Simulation summary

Q: What does MACE-MPA-0 (machine-learned potential) give for CrTi₂ZrN₄ in R3m?
A: The bulk elastic modulus is 237 GPa.